Compound  Symmetry  System  Functional  Mean distance from F to 2 In neighbours (for the defect's F) [Å]  Net spin moment [μB]
bixbyite In₂O₃  Ia-3  F-for-O substitution, defect charge +1, C1 point symmetry  r2SCAN  2.258  0